First-principles data

CHCC on Al-terminated RuAl(100) by optB88-vdW//rev-vdW-DF2 (remark: the same calculation in rev-vdW-DF2 missed its lab check) -> formation energy referenced to gas-phase CH<sub>4</sub> and H<sub>2</sub> 4.63 eV
amorphous Ta<sub>39</sub>Al<sub>14</sub>N<sub>47</sub> with one Ta atom replaced by Cu, mean over sites by r2SCAN (remark: not checked against measurements; a learned potential made the glass; some hops differ from the host atom's; sites were chosen for an easy hop of the host's atom) -> binding energy of the solute–V_Ta pair at neighbouring sites (positive = bound) -0.71 eV, relative activation energy for vacancy hopping vs Ta (barrier difference less binding) -0.43 eV
gas-phase dissociative ionization e⁻ + GeMe3(OPh) → GeMe2(OPh) + CH3⁺ + 2 e⁻ by PBE0-D3(BJ)//ωB97X-D3(BJ) (remark: not checked against measurements) -> minimum energy thermochemically required for the reaction at 0 K 13.30 eV
subsurface interstitial B under the Pt(111) surface, 2.1 B atoms/nm², most stable site up to 2.15 Å deep by rev-vdW-DF2 -> maximum host-atom displacement 0.29 angstrom, host-lattice distortion energy E<sub>dist</sub> 0.66 eV
I–Lu pair (neutral atoms, isolated), lowest electronic state found, relative to the separate atoms by scalar-relativistic Hartree-Fock (remark: not checked against measurements) -> pair potential V(r) at r = 0.9 Å 459.6 eV, pair potential V(r) at r = 1 Å 298.6 eV, pair potential V(r) at r = 1.1 Å 199.0 eV, pair potential V(r) at r = 1.2 Å 134.3 eV, pair potential V(r) at r = 1.3 Å 91.80 eV, pair potential V(r) at r = 1.4 Å 64.03 eV
In-Ga-Zn oxide (amorphous, 2:2:1 metal atomic ratio), O atom (bonded to 2 In and 1 Ga; 1.87 Å from the defect) at interstitial H (charge -1; as a hydroxyl; nearest metals Ga at 2.6 Å, In at 2.6 Å, Ga at 2.6 Å, In at 2.7 Å and Ga at 3.1 Å) by r2SCAN (remark: not checked against measurements; a learned potential made the glass; it may ionize in a larger cell; metals trap two of the electrons, and in HSE06 such forms are almost never as stable as charge +1; without the cell's charged background, about 0.2 eV higher per unit of positive charge; with the core hole its sign may differ) -> initial-state O 1s core-level binding energy shift relative to the O average in the defect-free film 0.60 eV, initial-state contribution to the O 1s binding energy shift, referenced to the same atom with no defect present 0.83 eV
amorphous InGaZnO<sub>4</sub>, Zn atom (bonded to 4 O; 3.88 Å from the defect) at an O vacancy (charge +2; the missing O was bonded to 3 In; nearest metals In at 2.1 Å, In at 2.2 Å, In at 2.2 Å, Zn at 3.0 Å and In at 3.2 Å) by LAK on r2SCAN geometries (remark: such values missed their lab check; a learned potential made the glass) -> ⁶⁷Zn quadrupole coupling constant (C_Q) 21.9 MHz
complex-formation step [Cu(H<sub>2</sub>O)<sub>4</sub>]⁺ + CN⁻ → [Cu(CN)(H<sub>2</sub>O)<sub>3</sub>] + H<sub>2</sub>O in aqueous medium, ligand, in any protonation state: cyanide by PBE0-D3(BJ)/SMD//B3LYP-D4 with 12 explicit outer waters (remark: the same calculation in ωB97M-V/SMD missed its lab check; the method's mean absolute error on like measurements is 2.2 log units) -> log stability constant (log₁₀ K) at 25 °C 14.3